Simulation summary

- K$_5$Nb(CN)$_8$ in I$\bar{4}$: DFT (r2SCAN) main component V$_{zz}$ of the EFG tensor at Nb 10.2 ×10²¹ V/m², quadrupole asymmetry parameter for niobium 0.00, Nb NQCC (absolute value) 78.8 MHz, highest-frequency Nb NQR line 13.1 MHz
- full-Heusler Sr$_2$AuBi: hybrid DFT (HSE06) computed E$_{gap}$ 0.65 eV
- AgAuAl in P$\bar{6}$m2: DFT (r2SCAN) ε″ (interband, 3 eV) 10, ε″ (interband, 5 eV) 3.6
- K$_2$LiInP$_2$ in Cmce: DFT (r2SCAN) barycentre of the filled part of the P 3p band referenced to the valence band edge E$_v$ -1.51 eV